Computed values

- Ca3Ag2Sn3 (space group Cmcm): r²SCAN absorption of a small sphere in water (400 to 700 nm) 17 μm²/μm³, absorption of a small sphere in water (700 to 1350 nm) 6.5 μm²/μm³